Relaxed structures from a DFT study of an As vacancy near the interface of pseudomorphic Al0.25Ga0.75As on GaAs(001)

They can include metastable forms and reference structures, such as a clean host or a free molecule. Learned potentials proposed many of the starting structures, and made any amorphous part.

A periodic cell (Al24As191Ga168, charge +1), relaxed in HSE06:
383
Lattice="11.3359 11.3359 0 -11.3359 11.3359 0 0 0 34.0223" pbc="T T T"
As -1.416 4.244 0.692
As -4.25 7.074 0.688
As 1.414 7.075 0.691
As -7.083 9.914 0.692
As -1.415 9.91 0.688
As 4.249 9.911 0.685
As -9.922 12.745 0.693
As -4.254 12.744 0.691
As 1.415 12.736 0.678
As 7.082 12.744 0.69
As -7.086 15.581 0.692
As -1.419 15.58 0.685
As 4.254 15.58 0.686
As -4.257 18.411 0.687
As 1.414 18.412 0.69
As -1.418 21.249 0.692
Ga -0.001 2.829 2.115
Ga -2.833 5.662 2.113
Ga 2.833 5.663 2.114
Ga -5.665 8.495 2.111
Ga 0 8.495 2.112
Ga 5.665 8.496 2.11
Ga -8.502 11.331 2.114
Ga -2.833 11.329 2.11
Ga 2.833 11.329 2.108
Ga 8.501 11.331 2.113
Ga -5.669 14.165 2.113
Ga 0 14.159 2.102
Ga 5.668 14.164 2.112
Ga -2.836 16.998 2.109
Ga 2.836 16.997 2.109
Ga -0.001 19.833 2.112
As 1.415 4.249 3.532
As -1.417 7.081 3.531
As 4.25 7.082 3.53
As -4.251 9.916 3.528
As 1.415 9.916 3.529
As 7.081 9.915 3.528
As -7.085 12.749 3.531
As -1.416 12.748 3.526
As 4.249 12.748 3.527
As 9.917 12.749 3.531
As -4.253 15.584 3.529
As 1.415 15.58 3.522
As 7.083 15.584 3.529
As -1.419 18.415 3.527
As 4.251 18.416 3.527
As 1.415 21.252 3.529
Ga 0 -0.002 4.948
Ga -2.835 2.833 4.948
Ga 2.834 2.833 4.948
Ga -5.668 5.666 4.948
Ga 5.668 5.667 4.948
Ga -8.501 8.499 4.945
Ga -2.834 8.501 4.948
Ga 2.833 8.501 4.948
Ga 8.501 8.5 4.945
Ga -5.667 11.334 4.948
Ga 0 11.335 4.947
Ga 5.666 11.334 4.948
Ga -2.833 14.168 4.945
Ga 2.833 14.167 4.944
Ga 0 17 4.944
Ga 0 5.668 4.951
As 1.415 1.418 6.366
As -1.42 4.252 6.367
As 4.25 4.252 6.367
As -4.252 7.086 6.366
As 1.415 7.088 6.369
As 7.083 7.086 6.365
As -7.086 9.918 6.364
As -1.418 9.92 6.367
As 4.248 9.92 6.367
As 9.916 9.919 6.364
As -4.25 12.754 6.365
As 1.415 12.754 6.366
As 7.082 12.754 6.366
As -1.418 15.586 6.364
As 4.248 15.586 6.364
As 1.416 18.419 6.362
Ga -0.001 2.837 7.783
Ga -2.835 5.671 7.785
Ga 2.834 5.672 7.785
Ga -5.668 8.504 7.783
Ga 0 8.507 7.787
Ga 5.667 8.505 7.783
Ga -8.502 11.338 7.782
Ga -2.833 11.339 7.785
Ga 2.832 11.34 7.786
Ga 8.501 11.338 7.782
Ga -5.667 14.173 7.783
Ga 0 14.172 7.784
Ga 5.666 14.173 7.784
Ga -2.834 17.006 7.782
Ga 2.833 17.006 7.782
Ga -0.001 19.839 7.78
As -1.42 1.422 9.201
As -4.255 4.256 9.203
As 1.415 4.256 9.202
As -7.087 7.089 9.201
As -1.42 7.091 9.204
As 4.25 7.091 9.204
As -9.921 9.923 9.199
As -4.252 9.923 9.203
As 1.415 9.927 9.209
As 7.083 9.924 9.202
As -7.086 12.757 9.2
As -1.417 12.759 9.206
As 4.248 12.759 9.205
As -4.251 15.592 9.203
As 1.415 15.592 9.203
As -1.418 18.425 9.201
Ga -0.001 0.006 10.615
Ga -2.836 2.84 10.618
Ga 2.834 2.84 10.617
Ga -5.671 5.675 10.621
Ga -0.001 5.675 10.619
Ga 5.67 5.676 10.62
Ga -8.503 8.508 10.617
Ga -2.836 8.509 10.622
Ga 2.835 8.51 10.622
Ga 8.502 8.509 10.617
Ga -5.669 11.343 10.618
Ga 0 11.347 10.629
Ga 5.667 11.343 10.619
Ga -2.833 14.178 10.621
Ga 2.832 14.178 10.623
Ga 0 17.011 10.618
As 1.415 1.425 12.035
As -1.42 4.26 12.038
As 4.25 4.259 12.037
As -4.256 7.095 12.042
As 1.415 7.093 12.039
As 7.086 7.095 12.041
As -7.088 9.927 12.037
As -1.421 9.929 12.044
As 4.252 9.929 12.043
As 9.918 9.928 12.037
As -4.253 12.761 12.038
As 7.083 12.762 12.039
As -1.417 15.598 12.041
As 4.247 15.598 12.043
As 1.415 18.43 12.038
As 1.416 12.769 12.051
Ga -0.002 2.843 13.45
Ga -2.837 5.676 13.455
Ga 2.835 5.678 13.452
Ga -5.674 8.514 13.458
Ga -0.001 8.511 13.456
Ga 5.673 8.515 13.458
Ga -8.505 11.345 13.451
Ga -2.84 11.348 13.46
Ga 2.838 11.349 13.461
Ga 8.502 11.346 13.453
Ga -5.667 14.181 13.453
Ga -0.001 14.193 13.468
Ga 5.666 14.18 13.456
Ga -2.829 17.019 13.458
Ga 2.83 17.018 13.459
Ga 0 19.85 13.453
As -1.421 1.431 14.873
As -4.256 4.263 14.876
As 1.415 4.262 14.871
As -7.094 7.102 14.882
As -1.422 7.095 14.876
As 4.252 7.096 14.873
As -9.921 9.931 14.875
As -4.261 9.933 14.881
As 1.416 9.93 14.875
As 7.09 9.934 14.882
As -7.088 12.764 14.871
As -1.418 12.765 14.878
As 4.254 12.767 14.883
As -4.249 15.598 14.873
As 1.411 15.619 14.894
As -1.414 18.441 14.882
Ga -0.004 0.014 16.284
Ga -2.84 2.845 16.29
Ga 2.833 2.846 16.282
Ga -5.676 5.68 16.289
Ga -0.004 5.675 16.286
Ga 5.677 5.686 16.283
Ga -8.511 8.519 16.301
Ga -2.841 8.513 16.29
Ga 2.84 8.518 16.286
Ga 8.511 8.522 16.3
Ga -0.001 11.347 16.291
Ga -5.682 11.35 16.297
Ga 5.679 11.353 16.3
Ga -2.828 14.191 16.291
Ga 2.829 14.187 16.29
Ga 0.004 17.052 16.321
As 1.413 1.431 17.704
As -1.426 4.266 17.709
As 4.255 4.264 17.701
As -4.262 7.1 17.708
As 1.41 7.101 17.7
As 7.09 7.101 17.71
As -7.103 9.941 17.728
As -1.419 9.927 17.708
As 4.255 9.932 17.71
As 9.926 9.949 17.727
As -4.245 12.759 17.707
As 1.417 12.762 17.707
As 7.095 12.769 17.729
As -1.41 15.607 17.714
As 4.238 15.608 17.709
As 1.404 18.49 17.766
Ga -0.028 2.821 19.11
Ga -2.851 5.68 19.123
Ga 2.854 5.706 19.098
Ga -5.681 8.514 19.126
Ga -0.004 8.511 19.127
Ga 5.678 8.521 19.122
Ga -8.549 11.338 19.14
Ga -2.83 11.343 19.127
Ga 2.832 11.345 19.123
Ga -5.637 14.206 19.105
Ga 0.006 14.181 19.121
Ga 5.65 14.183 19.119
Ga -2.817 17.035 19.123
Ga 2.824 17.026 19.128
Ga 8.52 11.354 19.155
Ga 0.005 19.943 19.214
As 1.374 4.29 20.511
As -1.421 7.085 20.54
As 4.26 7.099 20.545
As -4.254 9.924 20.546
As 1.415 9.924 20.542
As -7.061 12.732 20.528
As -1.406 12.756 20.54
As 4.248 12.758 20.545
As -4.233 15.607 20.547
As 1.415 15.598 20.546
As 7.047 15.616 20.533
As -1.403 1.446 20.598
As -7.107 7.116 20.554
As 7.085 9.939 20.553
As -1.404 18.45 20.561
As -9.971 10.1 20.713
Ga 3.056 3.084 21.725
Ga -2.871 2.875 21.942
Al 5.701 5.704 21.948
Al -0.032 5.675 21.983
Ga -2.832 8.503 21.961
Ga 2.83 8.509 21.96
Ga 8.525 8.546 21.961
Al 0.004 11.339 21.959
Al 5.662 11.348 21.966
Al -5.631 11.353 21.975
Ga -2.808 14.183 21.951
Ga 2.83 14.174 21.959
Al 0.002 17.011 21.96
Al 5.643 17.022 21.962
Ga 2.786 19.864 21.951
Al 0.035 0.31 22.26
As -1.383 4.185 23.366
As -4.227 7.054 23.369
As 1.415 7.077 23.368
As 7.104 7.109 23.38
As -7.051 9.893 23.35
As -1.406 9.914 23.371
As 4.248 9.921 23.374
As 9.938 9.978 23.395
As -4.212 12.749 23.373
As 1.417 12.751 23.375
As 7.086 12.751 23.375
As -7.052 15.617 23.409
As -1.406 15.595 23.379
As 4.249 15.589 23.376
As 1.415 18.421 23.38
Ga 0.096 2.429 24.397
Ga -2.8 5.618 24.793
Ga 2.776 5.638 24.816
Ga -5.624 8.46 24.814
Ga 0.004 8.492 24.793
Ga 5.641 8.485 24.792
Ga -2.808 11.322 24.803
Ga 2.83 11.332 24.797
Ga 8.465 11.312 24.829
Ga -5.62 14.154 24.779
Ga 0.006 14.167 24.795
Ga 5.665 14.159 24.789
Ga -2.832 17.005 24.793
Ga 2.832 16.995 24.796
Ga -0.027 19.824 24.772
Ga -8.276 11.09 25.038
As 1.346 4.054 26.023
As -1.386 1.398 26.147
As -1.4 7.052 26.199
As 4.229 7.052 26.203
As -4.231 9.905 26.215
As 1.415 9.91 26.211
As 7.046 9.894 26.224
As -1.405 12.748 26.217
As 4.249 12.746 26.212
As -7.058 12.78 26.231
As -4.25 15.588 26.215
As 1.415 15.586 26.216
As 7.087 15.572 26.205
As -1.421 18.418 26.218
As 4.26 18.404 26.214
As 1.375 21.218 26.245
Al 0.016 5.552 27.526
Ga -2.805 2.816 27.591
Ga 2.778 2.845 27.608
Al 5.653 5.657 27.627
Ga -2.813 8.47 27.63
Ga 2.824 8.479 27.627
Ga 8.485 8.493 27.633
Al -5.643 11.309 27.643
Al 0.006 11.325 27.631
Al 5.652 11.325 27.634
Al 11.305 11.352 27.634
Ga -2.828 14.163 27.63
Ga 2.834 14.162 27.631
Al -0.003 16.998 27.627
Al 5.68 16.985 27.63
Ga 2.855 19.803 27.658
As -1.404 4.228 29.021
As 4.234 4.232 29.023
As 1.4 7.009 28.981
As -4.246 7.068 29.041
As -7.077 9.912 29.05
As -1.408 9.902 29.037
As 4.24 9.902 29.041
As -9.923 12.736 29.042
As -4.246 12.744 29.044
As 1.416 12.742 29.044
As 7.099 12.737 29.018
As -1.416 15.584 29.044
As 4.258 15.577 29.041
As -4.263 18.403 29.042
As -1.421 21.244 29.04
As 1.41 18.404 29.053
Ga 0.005 8.452 30.429
Ga -0.003 2.82 30.465
Ga -2.822 5.647 30.451
Ga 2.825 5.653 30.451
Ga -5.657 8.485 30.469
Ga 5.66 8.49 30.464
Ga -8.504 11.327 30.469
Ga -2.826 11.317 30.463
Ga 2.83 11.32 30.464
Ga 8.497 11.326 30.462
Ga -5.681 14.157 30.455
Ga 0.001 14.16 30.462
Ga 5.682 14.153 30.45
Ga -2.84 16.994 30.465
Ga 2.842 16.988 30.468
Ga -0.004 19.833 30.468
As 1.413 4.241 31.879
As -1.411 7.064 31.873
As 4.244 7.067 31.873
As -4.25 9.911 31.883
As 1.408 9.888 31.86
As 7.079 9.91 31.878
As -7.085 12.741 31.883
As -1.415 12.74 31.878
As 4.258 12.738 31.871
As 9.919 12.738 31.881
As -4.263 15.576 31.874
As 1.415 15.579 31.881
As 7.09 15.575 31.872
As -1.419 18.41 31.88
As 4.256 18.409 31.883
As 1.414 21.248 31.884
Al 0.001 5.655 33.299
Ga -2.828 8.488 33.294
Ga 2.83 8.489 33.293
Al -5.667 11.327 33.3
Al 0.001 11.313 33.285
Al 5.667 11.327 33.297
Ga -8.505 14.162 33.301
Ga -2.839 14.159 33.293
Ga 2.84 14.158 33.292
Ga 8.503 14.16 33.299
Al -5.674 16.994 33.295
Al -0.001 16.996 33.298
Al 5.675 16.991 33.294
Ga -2.837 19.831 33.298
Ga 2.836 19.829 33.3
Al -0.001 22.664 33.302

A periodic cell (Al24As191Ga168, net moment 1 μB), relaxed in HSE06:
383
Lattice="11.3359 11.3359 0 -11.3359 11.3359 0 0 0 34.0223" pbc="T T T"
As 1.408 1.418 0.69
As -1.423 4.256 0.688
As 4.244 4.254 0.689
As -4.263 7.09 0.685
As 1.407 7.086 0.687
As 7.075 7.083 0.683
As -7.093 9.924 0.689
As -1.428 9.924 0.684
As 4.244 9.921 0.68
As 9.913 9.922 0.688
As -4.263 12.753 0.688
As 1.401 12.757 0.673
As 7.076 12.755 0.687
As -1.426 15.589 0.681
As 4.244 15.595 0.683
As 1.407 18.422 0.687
Ga -0.006 2.838 2.111
Ga -2.842 5.674 2.107
Ga 2.827 5.671 2.109
Ga -5.675 8.507 2.111
Ga -0.009 8.506 2.107
Ga 5.661 8.504 2.105
Ga -8.508 11.339 2.112
Ga -2.842 11.34 2.11
Ga 2.823 11.34 2.098
Ga 8.496 11.339 2.109
Ga -5.674 14.172 2.111
Ga -0.008 14.173 2.105
Ga 5.66 14.175 2.106
Ga -2.841 17.005 2.106
Ga 2.827 17.008 2.109
Ga -0.006 19.84 2.11
As 1.412 4.254 3.529
As -1.422 7.087 3.527
As 4.248 7.086 3.526
As -4.256 9.921 3.529
As 1.411 9.923 3.523
As 7.079 9.92 3.525
As -7.088 12.753 3.531
As -1.42 12.754 3.526
As 4.244 12.754 3.521
As 9.915 12.754 3.528
As -4.255 15.589 3.528
As 1.411 15.588 3.525
As 7.079 15.59 3.526
As -1.421 18.42 3.527
As 4.247 18.422 3.528
As 1.412 21.256 3.53
Ga -0.003 0.002 4.948
Ga -2.838 2.837 4.945
Ga 2.832 2.836 4.948
Ga -5.671 5.67 4.948
Ga -0.003 5.671 4.947
Ga 5.666 5.67 4.947
Ga -8.504 8.503 4.949
Ga -2.836 8.505 4.948
Ga 2.831 8.505 4.943
Ga 8.499 8.503 4.945
Ga -0.002 11.338 4.947
Ga 5.663 11.338 4.943
Ga -2.835 14.172 4.947
Ga 2.83 14.171 4.944
Ga -0.003 17.004 4.948
Ga -5.669 11.338 4.951
As 1.417 1.417 6.366
As -1.418 4.251 6.365
As 4.252 4.252 6.366
As -4.251 7.085 6.366
As 1.417 7.087 6.365
As 7.085 7.085 6.365
As -7.084 9.918 6.368
As -1.416 9.92 6.367
As 4.25 9.92 6.364
As 9.918 9.918 6.364
As -4.249 12.753 6.369
As 1.417 12.753 6.366
As 7.083 12.753 6.363
As -1.416 15.586 6.368
As 4.25 15.586 6.365
As 1.417 18.419 6.367
Ga 0.001 2.835 7.784
Ga -2.832 5.668 7.786
Ga 2.836 5.67 7.785
Ga -5.666 8.501 7.788
Ga 0.003 8.504 7.787
Ga 5.669 8.503 7.784
Ga -8.5 11.336 7.786
Ga -2.829 11.337 7.79
Ga 2.836 11.337 7.786
Ga 8.502 11.336 7.783
Ga -5.665 14.171 7.787
Ga 0.003 14.169 7.789
Ga 5.669 14.17 7.785
Ga -2.832 17.004 7.786
Ga 2.836 17.002 7.787
Ga 0.001 19.838 7.785
As -1.414 1.415 9.201
As -4.247 4.249 9.204
As 1.421 4.25 9.202
As -7.08 7.082 9.206
As -1.413 7.083 9.204
As 4.256 7.085 9.204
As -9.915 9.917 9.203
As -4.246 9.916 9.207
As 1.422 9.918 9.207
As 7.089 9.918 9.203
As -7.081 12.752 9.204
As -1.409 12.751 9.211
As 4.255 12.751 9.205
As -4.246 15.587 9.206
As 1.422 15.584 9.208
As -1.413 18.42 9.205
Ga -2.828 2.832 10.623
Ga -5.661 5.665 10.627
Ga 0.006 5.666 10.623
Ga -8.497 8.501 10.623
Ga -2.827 8.499 10.627
Ga 2.841 8.501 10.626
Ga -11.33 11.336 10.622
Ga -5.663 11.335 10.624
Ga 0.011 11.334 10.633
Ga 5.675 11.335 10.624
Ga -8.497 14.169 10.623
Ga -2.828 14.17 10.627
Ga 2.842 14.167 10.629
Ga -5.662 17.005 10.626
Ga 0.006 17.004 10.625
Ga -2.829 19.838 10.624
As -1.408 4.246 12.041
As -4.24 7.078 12.046
As 1.425 7.081 12.042
As -7.077 9.916 12.042
As -1.407 9.913 12.047
As 4.262 9.917 12.044
As 7.096 12.749 12.043
As -9.911 12.75 12.041
As -4.245 12.751 12.043
As -7.078 15.585 12.042
As -1.409 15.587 12.046
As 4.263 15.581 12.047
As -4.243 18.422 12.045
As 1.425 18.419 12.043
As -1.408 21.253 12.041
As 1.433 12.749 12.056
Ga 0.009 2.831 13.463
Ga -2.821 5.66 13.467
Ga 2.842 5.664 13.463
Ga -5.659 8.498 13.461
Ga 0.011 8.494 13.467
Ga 5.679 8.504 13.468
Ga -8.493 11.334 13.461
Ga -2.826 11.333 13.461
Ga 2.857 11.33 13.477
Ga 8.516 11.336 13.464
Ga -5.662 14.168 13.462
Ga 0.01 14.171 13.466
Ga 5.684 14.165 13.467
Ga -2.825 17.007 13.467
Ga 2.844 17.001 13.461
Ga 0.01 19.839 13.463
As -1.401 1.412 14.884
As -4.229 4.237 14.889
As 1.429 4.244 14.882
As -7.073 7.079 14.88
As -1.4 7.07 14.888
As 4.26 7.083 14.88
As -9.907 9.917 14.882
As -4.241 9.913 14.878
As 1.431 9.91 14.885
As 7.103 9.919 14.886
As -7.077 12.75 14.881
As 4.285 12.743 14.899
As -1.41 12.751 14.878
As -4.245 15.587 14.88
As 1.43 15.587 14.884
As -1.405 18.425 14.886
Ga -2.809 2.823 16.319
Ga -5.653 5.658 16.293
Ga 0.016 5.651 16.315
Ga -8.49 8.497 16.299
Ga -2.821 8.493 16.293
Ga 2.846 8.492 16.309
Ga -11.313 11.339 16.307
Ga -5.659 11.331 16.296
Ga 0.01 11.332 16.293
Ga 5.718 11.338 16.333
Ga -8.496 14.161 16.306
Ga -2.829 14.168 16.297
Ga 2.851 14.163 16.294
Ga -5.661 17.004 16.299
Ga 0.015 17.01 16.304
Ga -2.816 19.846 16.311
As -1.383 4.222 17.745
As -4.233 7.07 17.71
As 1.433 7.066 17.733
As -7.071 9.912 17.714
As -1.407 9.915 17.708
As 4.267 9.921 17.716
As -9.904 12.748 17.734
As -4.25 12.753 17.715
As 1.424 12.752 17.709
As -7.079 15.587 17.716
As -1.409 15.588 17.71
As 4.273 15.571 17.71
As -4.24 18.422 17.713
As 1.43 18.427 17.728
As -1.39 21.261 17.731
As 7.161 12.733 17.776
Ga -2.814 5.652 19.127
Ga -5.653 8.488 19.12
Ga 0.009 8.498 19.125
Ga 5.688 8.511 19.13
Ga -8.483 11.322 19.145
Ga -2.828 11.333 19.12
Ga 2.843 11.338 19.125
Ga -5.673 14.171 19.137
Ga 0.004 14.168 19.126
Ga 5.696 14.159 19.131
Ga -2.825 17.005 19.129
Ga 2.848 16.986 19.119
Ga 0.027 2.808 19.198
Ga 2.846 5.641 19.166
Ga 8.624 11.343 19.239
Ga 0.017 19.856 19.158
As -1.405 7.078 20.548
As 4.265 7.094 20.548
As -4.243 9.913 20.536
As 1.419 9.926 20.542
As -1.417 12.752 20.542
As 4.262 12.75 20.545
As -4.249 15.592 20.545
As 1.419 15.585 20.544
As -1.406 18.419 20.549
As 4.283 18.382 20.53
As -4.213 4.225 20.557
As 1.462 4.197 20.618
As -9.898 9.933 20.586
As 7.108 9.926 20.558
As -7.094 12.759 20.562
As -1.209 1.342 20.739
Al 0.042 5.677 21.942
Al -5.673 11.328 21.934
Ga 8.544 14.106 21.945
Ga 2.86 19.806 21.92
Al 5.675 5.676 21.956
Ga -2.828 8.503 21.953
Ga 2.843 8.514 21.954
Al 0 11.34 21.954
Al 5.675 11.334 21.959
Ga -2.842 14.166 21.96
Ga 2.836 14.167 21.956
Al 0.006 17.002 21.963
Al 5.688 16.978 21.956
Ga -2.813 19.844 21.965
Ga -8.553 14.029 22.134
Ga -10.95 11.365 22.355
As -1.452 4.302 23.338
As -7.15 9.966 23.331
As 4.256 4.264 23.366
As -4.29 7.12 23.364
As 1.413 7.108 23.373
As -1.423 9.932 23.37
As 4.256 9.927 23.377
As -4.278 12.756 23.365
As 1.412 12.754 23.372
As 7.083 12.751 23.377
As -1.42 15.585 23.37
As 4.25 15.589 23.372
As -4.245 18.424 23.376
As 1.409 18.429 23.369
As -1.386 21.255 23.379
Al -8.861 11.459 24.352
Ga -2.88 5.72 24.802
Ga 2.858 5.702 24.757
Ga -0.007 8.523 24.789
Ga 5.671 8.502 24.79
Ga -5.73 8.553 24.777
Ga 2.831 11.341 24.789
Ga 8.489 11.301 24.759
Ga -2.854 11.351 24.777
Ga -5.715 14.163 24.793
Ga -0.008 14.17 24.791
Ga 5.659 14.169 24.788
Ga -2.853 16.985 24.789
Ga 2.818 17.009 24.779
Ga -0.037 19.817 24.814
Ga -0.24 3.088 25.014
As -7.279 12.7 26.007
As -9.931 9.986 26.104
As 1.447 4.297 26.224
As -1.435 7.112 26.209
As 4.251 7.093 26.216
As -4.29 9.946 26.19
As 1.409 9.932 26.212
As 7.079 9.919 26.217
As 9.891 12.721 26.217
As -1.43 12.753 26.206
As 4.248 12.754 26.212
As -4.278 15.57 26.206
As 1.408 15.59 26.207
As 7.064 15.603 26.206
As -1.438 18.388 26.221
As 4.229 18.436 26.194
Al -5.79 11.367 27.512
Al -5.692 5.69 27.618
Al -0.027 5.703 27.634
Al 5.66 5.661 27.62
Ga -2.871 8.53 27.617
Ga 2.828 8.514 27.623
Ga -8.533 8.554 27.565
Al -11.317 11.316 27.612
Al -0.014 11.345 27.621
Al 5.66 11.337 27.623
Ga -8.499 14.122 27.592
Ga -2.856 14.166 27.621
Ga 2.824 14.174 27.622
Ga 8.473 14.195 27.637
Al -0.012 16.993 27.629
Ga -2.842 19.826 27.625
As 1.397 1.419 29.034
As 4.23 4.239 29.014
As -1.425 4.265 29.04
As -4.272 7.097 29.033
As 1.406 7.098 29.041
As 7.069 7.079 29.041
As -7.112 9.941 29.008
As -1.438 9.933 29.031
As 4.246 9.927 29.044
As 9.913 9.924 29.027
As -4.328 12.742 28.975
As 1.404 12.756 29.039
As 7.072 12.754 29.042
As -1.432 15.58 29.041
As 4.24 15.601 29.033
As 1.402 18.448 29.005
Ga 2.82 5.659 30.446
Ga -5.694 8.522 30.438
Ga -2.888 11.347 30.421
Ga -5.686 14.167 30.442
Ga 2.816 17.028 30.438
Ga -0.011 2.838 30.459
Ga -2.853 5.684 30.457
Ga -0.022 8.516 30.456
Ga 5.658 8.501 30.459
Ga -8.518 11.34 30.454
Ga 2.823 11.343 30.457
Ga 8.499 11.338 30.455
Ga -0.016 14.17 30.46
Ga 5.654 14.184 30.457
Ga -2.845 17.002 30.459
Ga -0.01 19.841 30.45
As -4.263 4.262 31.877
As 1.403 4.256 31.877
As -7.098 7.096 31.866
As -1.428 7.09 31.877
As 4.239 7.077 31.87
As -4.276 9.929 31.867
As 1.401 9.927 31.875
As 7.076 9.924 31.874
As -1.45 12.748 31.856
As -7.097 12.754 31.873
As 4.244 12.758 31.875
As 9.911 12.755 31.878
As -4.271 15.585 31.869
As 1.404 15.602 31.865
As -1.424 18.422 31.873
As 1.402 21.261 31.875
Ga 2.825 2.836 33.294
Al -5.682 5.681 33.288
Al -0.011 5.674 33.294
Al 5.657 5.666 33.29
Ga -2.851 8.512 33.287
Ga 2.822 8.501 33.287
Ga 8.495 8.505 33.292
Al -5.683 11.342 33.293
Al -0.025 11.342 33.281
Al 5.661 11.341 33.291
Al 11.328 11.339 33.296
Ga -2.849 14.171 33.288
Ga 2.823 14.183 33.285
Ga 8.492 14.176 33.293
Al -0.009 17.009 33.291
Ga 2.823 19.844 33.292
